First-principles data

We ran Boltzmann transport with scattering in proportion to the density of states (r2SCAN's bands fitted to HSE06's, with spin-orbit coupling) on ordered Mg₀.₂₅Zn₀.₇₅Te in I-42m, tetragonal (temperature: 900, bands: hse06, doping: 19) and found that its n-type Seebeck coefficient S (10¹⁹ cm⁻³, 900 K, DOS-proportional scattering) is -142 uV/K and its Seebeck coefficient at 900 K and a hole concentration of 10¹⁹ cm⁻³ (scattering rate proportional to the DOS) is 370 uV/K. We ran Boltzmann transport with scattering in proportion to the density of states (r2SCAN's bands fitted to HSE06's, with spin-orbit coupling) on Hg₂WO₄ in C2/c, monoclinic (temperature: 900, bands: hse06, doping: 19) and found that its n-type Seebeck coefficient S (10¹⁹ cm⁻³, 900 K, DOS-proportional scattering) is -457 uV/K and its Seebeck coefficient at 900 K and a hole concentration of 10¹⁹ cm⁻³ (scattering rate proportional to the DOS) is 422 uV/K. We ran Boltzmann transport with scattering in proportion to the density of states (r2SCAN's bands fitted to HSE06's, with spin-orbit coupling) on Cs₂P₂S₆ in Immm, orthorhombic (temperature: 900, bands: hse06, doping: 19) and found that its n-type Seebeck coefficient S (10¹⁹ cm⁻³, 900 K, DOS-proportional scattering) is -486 uV/K and its Seebeck coefficient at 900 K and a hole concentration of 10¹⁹ cm⁻³ (scattering rate proportional to the DOS) is 514 uV/K. We ran Boltzmann transport with scattering in proportion to the density of states (r2SCAN's bands fitted to HSE06's, with spin-orbit coupling) on AgZnInSe₃ in Cm, monoclinic (temperature: 900, bands: hse06, doping: 19) and found that its n-type Seebeck coefficient S (10¹⁹ cm⁻³, 900 K, DOS-proportional scattering) is -119 uV/K and its Seebeck coefficient at 900 K and a hole concentration of 10¹⁹ cm⁻³ (scattering rate proportional to the DOS) is 396 uV/K. When Zn₄(P₂S₆)₃ in C2/m, monoclinic (temperature: 900, bands: hse06, doping: 19) is calculated with Boltzmann transport with scattering in proportion to the density of states (r2SCAN's bands fitted to HSE06's, with spin-orbit coupling), the n-type Seebeck coefficient S (10¹⁹ cm⁻³, 900 K, DOS-proportional scattering) is -473 uV/K and the Seebeck coefficient at 900 K and a hole concentration of 10¹⁹ cm⁻³ (scattering rate proportional to the DOS) is 469 uV/K.